Computed values

According to r²SCAN+rVV10, AgSb2TeSe3 (space group R-3m) has an interband imaginary permittivity ε″ at 3 eV of 22 and an interband imaginary permittivity ε″ at 5 eV of 6.0.

At the DFT-r2SCAN level, tin-119 Mössbauer spectra of Sn3Au4MgCa2 (space group No. 115) shows a mean isomer shift δ with respect to CaSnO3 or SnO2 of 1.79 mm/s.

According to DFT-r2SCAN, Rh2CoRb3S6 (space group No. 12) has an E_g (r2SCAN, no SOC) of 1.26 eV.

At the DFT-r2SCAN level, V5RhPt4 (space group P4/mmm) shows a zz component of the Rh electric-field-gradient tensor in its principal axis system of 4.46 ×10²¹ V/m² and a η_Q(Rh) of 0.00.

According to r²SCAN shifted to the HSE06 gap, TiHf3Sr4O12 (space group No. 2) has a long-wavelength refractive index of 2.01, an optical permittivity ε_opt of 4.06, a n(589 nm) of 2.06, a birefringence Δn at long wavelengths of 0.014, a birefringence at 589 nm of 0.015 and an Abbe number of 33.

According to r²SCAN+rVV10, SeF (space group P1) has a hole effective mass m_h* at 17° from the (100) normal of 0.71 mₑ, a m_h* (5° from b) of 1.2 mₑ and a hole mass 3° off the ab-plane normal of 17 mₑ.

According to DFT-r2SCAN, Ni3AsSe (space group No. 26) has an intraband plasma frequency of 3.29 eV, a root-mean-square Fermi velocity of 2.83 ×10⁵ m/s, a ρ_0 × λ of 14.5 ×10⁻¹⁶ Ω m², a ħω_p,min of 2.29 eV, a ħω_p (max) of 4.37 eV and a ρλ product along the best axis of 8.93 ×10⁻¹⁶ Ω m².

At the DFT-r2SCAN level, Al6Ga12Mo (space group No. 148) shows an absolute value of the nuclear quadrupole coupling constant of aluminum of 6.97 MHz and a frequency of the uppermost Al NQR line of 2.09 MHz.

According to DFT-HSE06, Mo2AgAcO8 (space group No. 164) has a calculated energy gap of 4.81 eV.

According to DFT-HSE06, AuCaP (space group No. 194) has a calculated energy gap of 0.00 eV.

According to r²SCAN+U+rVV10 shifted to the HSE06 gap, CdMn3Br8 (space group R-3m) has a long-wavelength refractive index of 1.96, an optical permittivity ε_opt of 3.82, a n(589 nm) of 2.00, a birefringence Δn at long wavelengths of 0.044, a birefringence at 589 nm of 0.049 and an Abbe number of 29.

At the DFT-r2SCAN level, Hf5N4 (space group I4/m) shows a bulk modulus K of 241 GPa.